DFT results

| compound | system | method | remark | result |
|---|---|---|---|---|
| molybdenum (110) surface with an ordered (2×1) oxygen adlayer in three-fold hollows at half-monolayer coverage | reaction C4H9S* → C4H8 + S* + H* at a full inhibitor layer of butanethiol (bound by BuSH → C4H9S* + ½ H2; 5.0 per nm²), 1.82 nm² supercell | transition-state theory on r2SCAN+rVV10 | this method missed its lab check on layers' densities and losses; with estimated vibrations | forward Arrhenius activation energy at 250 °C 1.37 eV; log10 of the forward pre-exponential factor (in s⁻¹) at 250 °C 13.1; decadic logarithm of the rate constant for the forward step in s⁻¹ at 250 °C -0.1; log10(k<sub>rev</sub>/s⁻¹) at 250 °C 2.3; Arrhenius activation energy for product desorption into the gas phase at 250 °C 0.71 eV; log10 of the pre-exponential of the product desorption step in s⁻¹ at 250 °C 17.6 |
| clean TiN(100) | reaction C5H9O2* → C5H9O* + O* at a full inhibitor layer of pivalic acid (bound by tBuCOOH → C5H9O2* + ½ H2; 3.9 per nm²), 1.78 nm² supercell | transition-state theory on r2SCAN+rVV10 | this method missed its lab check on layers' densities and losses; with estimated vibrations | forward Arrhenius activation energy at 250 °C 1.94 eV; log10 of the forward pre-exponential factor (in s⁻¹) at 250 °C 13.3; decadic logarithm of the rate constant for the forward step in s⁻¹ at 250 °C -5.3; log10 of the one-way (forward) rate per site in s⁻¹ at 250 °C, with no reverse reaction -5.3 |
| clean (110) facet of W | reaction C8H17S* → C8H17* + S* at a full inhibitor layer of 1-octanethiol (bound by OctSH → C8H17S* + ½ H2; 6.1 per nm²), 1.48 nm² supercell | transition-state theory on optB88-vdW//r2SCAN+rVV10 | r2SCAN+rVV10 missed its lab check on layers' densities and losses; with estimated vibrations | forward Arrhenius activation energy at 250 °C 0.59 eV; decadic logarithm of the rate constant for the forward step in s⁻¹ at 250 °C 7.4; log10 of the one-way (forward) rate per site in s⁻¹ at 250 °C, with no reverse reaction 7.4 |